{"compound": "Ba2SrIn2", "space_group": "P-3m1", "method": "r2SCAN meta-GGA", "magnetic moment per atom [μB per atom]": 0.0}
{"compound": "NiPt5Cu4", "space_group": "P4/mmm", "method": "r2SCAN meta-GGA", "magnetic moment per atom [μB per atom]": 0.2}
{"compound": "ZnCrO(PO4)", "space_group": "C2/c", "method": "r2SCAN+U", "magnetic moment per atom [μB per atom]": 0.0}
{"compound": "CrIr2Pd", "space_group": "R-3m", "method": "r2SCAN meta-GGA", "magnetic moment per atom [μB per atom]": 0.0}
{"compound": "Yb3Pd4", "space_group": "R-3", "method": "r2SCAN meta-GGA", "magnetic moment per atom [μB per atom]": 0.2}
{"compound": "Sc3Sb2", "space_group": "Pnma", "method": "r2SCAN meta-GGA", "magnetic moment per atom [μB per atom]": 0.2}
{"compound": "ZrMoCr", "space_group": "Imma", "method": "r2SCAN meta-GGA", "magnetic moment per atom [μB per atom]": 0.0}
{"compound": "CrRh2Ir5", "space_group": "I4/mmm", "method": "r2SCAN meta-GGA", "magnetic moment per atom [μB per atom]": 0.1}
{"compound": "Mg14ZnFeO16", "space_group": "P4/mmm", "method": "r2SCAN+U", "magnetic moment per atom [μB per atom]": 0.0}
{"compound": "Ba2YCoO5", "space_group": "P21/c", "method": "r2SCAN+U", "magnetic moment per atom [μB per atom]": 0.0}
{"compound": "NaBaIr", "space_group": "R-3m", "method": "r2SCAN meta-GGA", "magnetic moment per atom [μB per atom]": 0.0}
{"compound": "RbPb2PuO6", "space_group": "R3", "method": "r2SCAN meta-GGA", "magnetic moment per atom [μB per atom]": 0.0}